According to MACE-MPA-0 (machine-learned potential), barium manganese lead antimonide (BaMnPbSb) (space group #44) (remark: without LO-TO splitting) has a highest-frequency Γ mode without LO–TO splitting of 163 cm^-1.